Computed values

| Compound | Space group | Case | Functional | Result |
|---|---|---|---|---|
| ordered Sc0.5In0.5N | - | (110)-oriented slab, ~9 Å slab cut parallel to {100} of the cubic parent structure, with Y occupying the outermost Sc sites | PBEsol | average distance from each atom to its closest neighbor 2.253 Å; thickness between the outermost atoms 7.082 Å; shortest interatomic distance between a substituted site and the remainder of the film 2.286 Å |
| CoNiSi4 | P4/mmm | (101) surface, 12.3 Å film | PBEsol | average distance from each atom to its closest neighbor 2.284 Å; film thickness t from the outermost nuclear positions 10.60 Å; shortest interatomic contact 2.251 Å |
| Mn2Co | Fmmm | (001) surface, 18.0 Å film | PBEsol | average distance from each atom to its closest neighbor 2.383 Å; film thickness t from the outermost nuclear positions 16.01 Å; shortest interatomic contact 2.374 Å |
| (0001)-oriented beta-Si3N4 surface | P6_3/m, No. 176 | 7.2 Å thin film | LDA | average distance from each atom to its closest neighbor 1.669 Å; film thickness t from the outermost nuclear positions 6.341 Å; shortest interatomic contact 1.598 Å |
| (110)-oriented TiTaRu2 surface | P4/mmm, No. 123 | 6.5 Å thin film | PBEsol | average distance from each atom to its closest neighbor 2.627 Å; film thickness t from the outermost nuclear positions 4.442 Å; shortest interatomic contact 2.575 Å |
| (11-20)-oriented InSc2N3 surface | P3m1, No. 156 | 5.2 Å thin film | LDA | average distance from each atom to its closest neighbor 2.018 Å; film thickness t from the outermost nuclear positions 3.506 Å; shortest interatomic contact 1.966 Å |
| Fe | - | (001)-oriented slab, ~10 Å thick, outermost Fe replaced by Mn | PBE | average distance from each atom to its closest neighbor 2.460 Å; thickness between the outermost atoms 8.655 Å; shortest interatomic distance between a substituted site and the remainder of the film 2.509 Å |
| (10-10)-oriented YIn2N3 surface | P-3m1, No. 164 | 5.9 Å thin film | PBE | average distance from each atom to its closest neighbor 2.185 Å; film thickness t from the outermost nuclear positions 4.534 Å; shortest interatomic contact 2.115 Å |
| (100)-oriented OsS2 surface | Pnnm, No. 58 | 4.5 Å thin film | r²SCAN | average distance from each atom to its closest neighbor 2.196 Å; film thickness t from the outermost nuclear positions 3.902 Å; shortest interatomic contact 2.163 Å |
| InGaAlN3 | P21 | (001) surface, 4.9 Å film | PBEsol | average distance from each atom to its closest neighbor 1.869 Å; film thickness t from the outermost nuclear positions 3.552 Å; shortest interatomic contact 1.793 Å |
| PbSiCTe | R3m, No. 160 | ultrathin sheet, 2L | rVV10 | average distance from each atom to its closest neighbor 2.167 Å; thickness between the outermost atoms 12.58 Å; average interlayer distance d 8.331 Å |
| (11-20)-oriented RuCoSi2Sb2 surface | R3m, No. 160 | 8.3 Å thin film | PBEsol | average distance from each atom to its closest neighbor 2.369 Å; film thickness t from the outermost nuclear positions 8.022 Å; shortest interatomic contact 2.229 Å |